Relaxed structures from a DFT study of an O vacancy near the interface of orthorhombic Hf0.5Zr0.5O2(100) on amorphous Al2O3

They can include metastable forms and reference structures, such as a clean host or a free molecule. Learned potentials proposed many of the starting structures, and made any amorphous part.

A periodic cell (Al108Hf50O361Zr50, charge +1, net moment 1 μB), relaxed in HSE06:
569
Lattice="11.3553 11.343 0 -11.2586 11.343 0 0 0 24.4208" pbc="T T T"
O -7.686 8.177 0.116
O 3.619 8.173 0.116
O -3.774 8.676 0.101
O 7.536 8.674 0.11
O -6.821 10.778 0.093
O 4.483 10.777 0.093
O -5.048 12.94 0.096
O 6.254 12.94 0.102
O -4.144 15.307 0.058
O 7.159 15.31 0.063
O 1.385 3.395 0.17
O -2.677 6.106 0.168
O 1.443 14.735 0.182
O -6.555 15.834 0.229
O 4.749 15.837 0.234
O -2.626 17.449 0.181
O -1.233 10.074 0.385
O 10.075 10.078 0.396
O -0.169 6.46 0.513
O -9.498 10.994 0.524
O 1.805 10.988 0.518
O -2.286 13.529 0.481
O 9.019 13.529 0.488
O -0.12 17.805 0.526
Zr -4.895 11.11 0.942
Zr 6.411 11.109 0.943
Zr -2.438 4.251 1.149
Zr 4.148 6.381 1.052
Zr -9.349 12.985 1.136
Zr 1.962 12.975 1.136
Zr 4.193 17.728 1.054
Zr -0.205 8.316 1.223
Zr -2.39 15.594 1.152
Zr -0.159 19.662 1.234
Hf 1.076 5.066 1.415
Hf 1.125 16.409 1.422
Hf -3.753 7.214 1.499
Hf -8.063 9.733 1.459
Hf 3.246 9.731 1.457
Hf -1.391 11.963 1.546
Hf -5.718 14.385 1.463
Hf 5.586 14.387 1.467
Hf -3.704 18.556 1.51
Hf 9.914 11.962 1.553
O -7.481 13.171 1.807
O 3.826 13.172 1.812
O -3.152 10.961 1.96
O 8.153 10.961 1.966
O -0.66 4.053 2.08
O 1.535 8.61 2.07
O -0.613 15.396 2.082
O 1.581 19.958 2.081
O -5.382 6.193 2.238
O 5.925 6.189 2.242
O -1.858 7.928 2.415
O -1.81 19.27 2.428
O 0.413 1.146 2.493
O 2.796 5.647 2.519
O -6.224 10.221 2.463
O 5.083 10.22 2.464
O 0.46 12.491 2.488
O 2.843 16.995 2.526
O -3.954 14.761 2.565
O 7.352 14.762 2.567
O -7.455 8.008 2.736
O 3.854 8.007 2.736
O -5.205 12.565 2.707
O 6.1 12.566 2.711
O 1.624 3.405 2.787
O -2.943 5.674 2.794
O 1.669 14.753 2.799
O -2.895 17.017 2.81
O -0.754 10.296 2.868
O -0.707 21.639 2.877
O 0.38 6.418 3.094
O -4.208 8.554 3.096
O 7.099 8.554 3.104
O -8.66 10.952 3.119
O 2.645 10.958 3.11
O 0.428 17.758 3.11
O -1.865 13.124 3.206
O 9.442 13.125 3.21
O -6.377 15.3 3.215
O 4.926 15.303 3.217
Zr -2.514 9.659 3.699
Zr 8.793 9.657 3.709
Zr -6.914 11.98 3.72
Zr 4.391 11.983 3.72
Zr -0.162 2.894 3.776
Zr 2.11 7.431 3.782
Zr -0.115 14.24 3.779
Zr 2.158 18.776 3.789
Zr -4.718 5.134 3.858
Zr -4.67 16.473 3.864
Hf 3.072 4.086 4.109
Hf -1.423 6.372 4.069
Hf -5.98 8.652 4.082
Hf 5.327 8.652 4.085
Hf -10.504 10.896 4.101
Hf 0.801 10.901 4.093
Hf -3.7 13.19 4.073
Hf 7.605 13.19 4.076
Hf 3.119 15.435 4.117
Hf -1.375 17.714 4.085
O -3.57 11.123 4.631
O 7.733 11.121 4.636
O -8.067 13.37 4.631
O 3.239 13.374 4.633
O -1.287 4.345 4.67
O -5.853 6.622 4.709
O 5.463 6.621 4.714
O 0.96 8.869 4.651
O -1.241 15.686 4.677
O 1.004 20.207 4.663
O 0.154 1.285 5.127
O 2.419 5.829 5.119
O -2.084 8.106 5.082
O -6.61 10.393 5.114
O 4.695 10.393 5.113
O 0.203 12.631 5.123
O 2.465 17.177 5.132
O -2.039 19.448 5.097
O -4.316 14.88 5.187
O 6.988 14.883 5.184
O 1.319 3.549 5.407
O -3.206 5.834 5.378
O -7.745 8.127 5.385
O 3.563 8.123 5.381
O -0.921 10.374 5.442
O -5.444 12.642 5.375
O 5.86 12.643 5.377
O 1.366 14.898 5.421
O -3.152 17.171 5.406
O -0.874 21.714 5.45
O -0.171 6.582 5.804
O -4.671 8.867 5.796
O 6.632 8.863 5.806
O -9.208 11.097 5.834
O 2.099 11.101 5.824
O -2.405 13.384 5.825
O 8.898 13.381 5.826
O -6.904 15.648 5.838
O 4.398 15.651 5.845
O -0.126 17.923 5.827
Zr -2.559 4.087 6.406
Zr 4.231 6.363 6.403
Zr -0.297 8.634 6.395
Zr -4.795 10.9 6.381
Zr 6.512 10.902 6.386
Zr -9.306 13.131 6.401
Zr 2.002 13.133 6.399
Zr -2.508 15.424 6.419
Zr 4.278 17.711 6.407
Zr -0.252 19.976 6.409
Hf 0.961 5.146 6.715
Hf -3.542 7.425 6.707
Hf -8.048 9.698 6.74
Hf 3.255 9.701 6.729
Hf -1.276 11.961 6.72
Hf 10.03 11.963 6.722
Hf -5.764 14.219 6.739
Hf 5.543 14.223 6.742
Hf 1.012 16.493 6.733
Hf -3.5 18.766 6.726
O -0.729 3.996 7.309
O -5.226 6.274 7.258
O 6.076 6.269 7.273
O 1.532 8.6 7.3
O -2.994 10.841 7.318
O 8.315 10.835 7.319
O -7.477 13.073 7.304
O 3.828 13.074 7.304
O -0.681 15.349 7.318
O 1.579 19.941 7.316
O 0.458 1.115 7.735
O 2.73 5.667 7.702
O 0.504 12.466 7.729
O 2.776 17.023 7.721
O -1.781 7.959 7.756
O -6.257 10.212 7.792
O 5.044 10.21 7.787
O -3.997 14.76 7.764
O 7.31 14.761 7.757
O -1.734 19.298 7.777
O -2.857 5.677 7.985
O -7.406 7.963 8.004
O 3.892 7.956 8
O -0.662 10.21 8.035
O -5.119 12.501 8.038
O 6.187 12.502 8.039
O -2.824 17.028 8.043
O -0.615 21.551 8.044
O 1.606 3.394 8.05
O 1.659 14.744 8.065
O 0.384 6.302 8.445
O -4.132 8.532 8.45
O 7.171 8.537 8.46
O -8.614 10.813 8.503
O 2.691 10.822 8.489
O -1.848 13.124 8.482
O 9.457 13.12 8.482
O -6.351 15.334 8.49
O 4.95 15.336 8.492
O 0.425 17.645 8.486
Zr -0.197 2.866 9.045
Zr -4.676 5.161 9.006
Zr 2.117 7.385 8.999
Zr -6.87 11.926 9.043
Zr 4.429 11.936 9.035
Zr -0.139 14.206 9.047
Zr -4.642 16.491 9.031
Zr 2.179 18.736 9.012
Zr -2.457 9.715 9.073
Zr 8.849 9.72 9.075
Hf -1.421 6.393 9.346
Hf -10.477 10.816 9.301
Hf 0.831 10.817 9.294
Hf 3.097 4.003 9.353
Hf -5.915 8.589 9.399
Hf 5.369 8.591 9.378
Hf -3.653 13.187 9.4
Hf 7.658 13.195 9.412
Hf 3.15 15.357 9.374
Hf -1.372 17.731 9.377
O -5.919 6.546 9.827
O 5.407 6.553 9.842
O 0.95 8.814 9.924
O -8.06 13.312 9.932
O 3.249 13.321 9.943
O 0.982 20.147 9.941
O -1.219 4.373 10.004
O -3.575 11.179 9.982
O 7.71 11.169 9.97
O -1.184 15.704 9.999
O 2.468 5.736 10.23
O 0.202 1.195 10.305
O 0.255 12.539 10.298
O 7.091 14.937 10.338
O 2.489 17.086 10.257
O -1.999 8.12 10.409
O -4.225 14.913 10.36
O -1.974 19.46 10.44
O -3.234 5.89 10.541
O -6.554 10.344 10.506
O 4.737 10.343 10.49
O -0.986 10.432 10.632
O 10.322 10.433 10.647
O -3.178 17.185 10.645
O 1.319 3.483 10.716
O -7.77 8.076 10.664
O 3.539 8.063 10.659
O -5.518 12.695 10.722
O 5.784 12.703 10.72
O 1.363 14.831 10.74
O -4.527 8.906 11.013
O 6.75 8.896 11.009
O -0.176 6.616 11.171
O -9.199 10.927 11.198
O 2.114 10.933 11.188
O -2.348 13.378 11.162
O 8.949 13.37 11.159
O -6.883 15.586 11.218
O 4.421 15.586 11.233
O -0.171 17.958 11.27
Zr -9.37 12.907 11.524
Zr 1.924 12.91 11.529
Zr -2.681 4.165 11.648
Zr 4.09 6.275 11.624
Zr -0.241 8.748 11.644
Zr -2.575 15.433 11.648
Zr 4.178 17.637 11.621
Zr -4.789 10.876 11.704
Zr 6.483 10.887 11.684
Zr -0.184 20.113 11.665
Hf 0.789 5.051 11.886
Hf 0.899 16.414 11.93
Hf -3.453 18.784 11.916
Hf -3.426 7.424 11.956
Hf 3.378 9.547 12.106
Hf -7.905 9.561 12.121
Hf -1.241 11.928 12.174
Hf 10.07 11.975 12.165
Hf -5.898 14.106 12.217
Hf 5.37 14.082 12.236
O -5.393 6.834 12.347
O 5.929 6.754 12.36
O -0.856 4.123 12.659
O 2.348 5.925 12.719
O -2.86 10.674 12.705
O 8.409 10.704 12.655
O -7.817 13.327 12.743
O -0.78 15.456 12.659
O 2.473 17.268 12.741
O 1.509 8.532 12.786
O 3.469 13.295 12.767
O 1.558 19.88 12.79
O 0.399 1.644 12.923
O 0.432 12.958 12.932
O 7.153 14.722 12.961
O -4.133 14.85 12.995
O -2.993 5.709 13.092
O -1.633 8.08 13.117
O -0.187 10.344 13.11
O 5.184 9.811 13.166
O -6.106 9.888 13.189
O -5.067 12.325 13.209
O 6.162 12.256 13.216
O -1.578 19.534 13.226
O -0.169 21.693 13.161
O -2.695 17.176 13.308
O -7.472 7.749 13.432
O 3.825 7.688 13.411
O -3.924 8.256 13.825
O 7.334 8.281 13.769
O -1.867 1.966 13.894
Al -0.332 2.981 13.944
O 1.372 3.868 13.907
Al -5.667 7.759 13.915
Al 5.605 7.771 13.886
O -8.455 10.429 13.911
O 2.866 10.431 13.903
O -1.841 13.334 13.889
Al -0.276 14.298 13.944
O 1.441 15.181 13.893
Al 2.105 7.156 14.041
Al 8.587 9.52 13.968
Al 2.172 18.513 14.032
Al -2.633 9.501 14.079
O -6.842 15.139 14.135
Al 2.896 2.892 14.176
Al 1.199 9.905 14.202
Al 2.945 14.199 14.206
O 4.463 15.105 14.158
Al -1.343 18.057 14.218
Al 1.237 21.232 14.219
O 0.349 17.589 14.286
Al -3.349 14.076 14.366
Al 7.979 14.06 14.351
O 0.311 6.369 14.459
Al -3.624 5.727 14.741
Al -1.134 7.345 14.728
O -5.385 6.059 14.79
O 5.904 6.067 14.795
Al -4.85 11.677 14.835
Al 6.47 11.656 14.837
Al -3.635 17.058 14.876
Al -7.08 9.949 14.993
Al 4.22 9.945 15.001
Al 4.447 5.159 15.209
Al 4.509 16.497 15.202
O 2.75 5.811 15.344
O 1.597 8.416 15.287
O -3.525 10.547 15.257
O 7.839 10.524 15.252
O 2.794 17.158 15.33
O 1.595 19.725 15.298
O -3.206 4.129 15.403
Al 0.97 4.964 15.401
O -1.267 9.039 15.386
Al 1.044 16.287 15.381
O -6.019 8.525 15.488
O 5.288 8.518 15.479
O 7.09 13.123 15.491
O -4.251 13.155 15.505
O -8.9 13.434 15.543
O -3.147 15.465 15.468
O -0.496 3.87 15.583
O 0.771 10.957 15.642
O 2.353 13.429 15.567
O -0.443 15.206 15.575
O -2.388 6.59 15.726
O -10.521 10.964 15.661
O -2.322 17.992 15.709
O -6.239 11.323 15.797
O 5.089 11.304 15.802
O -8.056 9.915 16.513
O 3.256 9.923 16.525
Al -9.579 12.244 16.513
Al 1.674 12.229 16.534
Al -1.934 3.997 16.649
Al -0.296 9.943 16.588
Al -1.848 15.274 16.698
Al -0.196 21.328 16.678
Al 2.217 8.633 16.95
Al 2.271 19.963 16.946
O 4.445 4.901 16.962
Al -5.19 8.141 17.005
Al 6.147 8.148 16.988
Al -3.1 10.291 16.953
Al 8.254 10.309 16.968
O 4.477 16.231 16.953
O 1.169 5.228 17.224
Al -3.919 13.327 17.198
Al 7.392 13.329 17.188
O 1.214 16.583 17.207
O -2.214 2.336 17.274
O -3.454 8.616 17.323
O 7.891 8.63 17.303
O -2.167 13.634 17.328
O -4.664 6.452 17.425
O -1.5 10.864 17.438
O -4.561 17.784 17.373
Al 2.918 5.657 17.503
O 9.838 10.921 17.501
Al -6.957 10.987 17.489
Al 4.343 10.996 17.491
Al 2.967 16.999 17.506
Al -2.635 18.234 17.636
Al -2.753 6.875 17.676
O -3.967 11.627 17.738
O 0.492 1.394 17.753
O 3.091 7.376 17.777
O 0.722 9.157 17.809
O 7.371 11.633 17.754
O 0.488 12.686 17.786
O 3.158 18.717 17.773
O -5.957 9.419 17.934
O 5.367 9.408 17.922
O -8.462 11.958 17.859
O 2.83 11.966 17.857
O -4.796 14.576 17.889
O 6.496 14.571 17.853
Al -5.311 16.206 17.911
Al 5.979 16.198 17.907
O 0.827 20.532 17.868
O -2.315 5.077 17.985
O -2.196 16.435 17.974
Al -1.171 1.238 18.205
O -0.978 7.148 18.261
Al -1.177 12.471 18.303
O -0.908 18.527 18.272
Al 0.211 5.848 18.597
Al 0.26 17.207 18.586
O -6.194 11.648 19.002
O 5.113 11.639 18.994
Al -9.609 12.417 19.183
Al 1.688 12.426 19.185
O 3.105 5.338 19.313
Al 0.045 8.331 19.306
O 3.165 16.684 19.313
Al 0.118 19.682 19.339
O 1.213 6.992 19.49
Al 6.943 11.444 19.471
Al -4.369 11.461 19.45
O 1.28 18.336 19.486
Al -6.292 9.22 19.624
Al 5.003 9.21 19.607
O -3.322 6.799 19.721
O -5.397 16.288 19.672
O 5.911 16.274 19.674
O -3.267 18.147 19.723
O -1.123 2.096 19.781
O 1.673 2.831 19.759
O -0.459 4.719 19.771
Al 3.056 7.24 19.77
O 3.227 9.193 19.84
O -1.047 13.49 19.805
O 1.73 14.186 19.752
O -0.39 16.1 19.792
Al 3.116 18.588 19.774
O -6.301 7.479 19.87
O 5 7.471 19.862
O -8.068 9.198 19.859
O -2.424 11.55 19.932
Al -2.267 5.13 19.959
O -10.777 11.183 19.996
O 0.532 11.182 19.995
Al -2.202 16.498 19.967
O -1.475 8.9 20.141
O 8.788 11.502 20.078
O -1.41 20.248 20.161
O -3.19 3.692 20.317
Al 3.05 3.873 20.256
Al -4.994 6.45 20.346
O -6.805 14.175 20.336
O 4.496 14.174 20.343
O -3.137 15.066 20.309
Al 3.103 15.221 20.258
Al 0.076 3.188 20.417
Al 6.318 6.459 20.353
O -4.874 10.034 20.358
O 6.405 10.014 20.359
Al -6.821 12.419 20.445
Al 4.497 12.417 20.441
O -4.423 12.977 20.356
O 6.839 12.978 20.353
Al 0.148 14.567 20.429
O -8.494 11.88 20.513
O 2.816 11.88 20.509
Al -4.978 14.726 20.477
Al 6.318 14.722 20.493
Al -2.645 13.349 20.634
Al 8.63 13.306 20.648
Al 2.063 10.234 20.749
Al -1.048 10.582 20.666
Al 10.239 10.601 20.675
Al -9.244 10.234 20.758
O 0.824 8.938 20.974
O 0.893 20.271 20.99
Al -2.397 7.692 21.148
Al -2.348 19.046 21.153
O -1.983 5.988 21.566
O -1.934 17.345 21.58
O 3.039 7.169 21.808
O 3.096 18.511 21.813
O 2.505 4.29 21.943
O 2.56 15.641 21.947
O -3.563 8.708 22.036
O 7.745 8.714 22.043
O -6.259 11.644 21.965
O 5.05 11.638 21.966
O 0.204 2.755 22.127
O -4.886 6.254 22.084
Al -4.99 10.303 22.112
Al 6.321 10.293 22.112
O 0.27 14.117 22.138
O -4.836 17.601 22.089
O -5.017 14.866 22.289
O 6.281 14.867 22.3
O 0.469 6.353 22.448
Al 0.272 8.11 22.412
O -8.521 10.096 22.428
O 2.788 10.091 22.419
O -1.033 10.565 22.415
O 10.298 10.562 22.427
O -2.517 13.412 22.403
O 8.777 13.408 22.413
Al 0.317 19.464 22.428
O 0.518 17.707 22.459
Al 2.128 5.9 22.649
O -6.008 8.894 22.553
O 5.301 8.888 22.565
Al 2.176 17.25 22.654
Al 3.598 8.549 22.807
Al -7.709 8.553 22.807
Al 1.779 2.977 22.921
O -1.44 7.982 22.898
Al 1.844 14.327 22.932
O -1.393 19.332 22.919
Al -4.714 7.78 23.112
Al 6.597 7.781 23.122
Al -7.619 11.486 23.109
Al 3.689 11.481 23.104
Al -1.247 5.999 23.295
Al -1.196 17.349 23.306
Al -1.13 2.469 23.427
Al -2.466 9.576 23.408
Al 8.844 9.579 23.419
O -3.885 10.866 23.396
O 7.419 10.863 23.405
O -8.535 12.943 23.395
O 2.778 12.941 23.399
Al -3.956 13.842 23.404
Al -1.071 13.819 23.423
Al 7.342 13.844 23.411
Al -5.199 16.325 23.413
Al 6.104 16.328 23.417
O -1.27 4.224 23.786
O 0.805 8.941 23.833
Al 0.233 10.677 23.823
O -1.219 15.572 23.791
Al 0.288 22.023 23.833
O 0.859 20.285 23.852
O -0.174 1.097 24.243
O -0.126 12.436 24.234
O -5.385 6.687 24.338
O 5.927 6.683 24.344
O 2.427 5.827 24.376
O 2.473 17.172 24.382
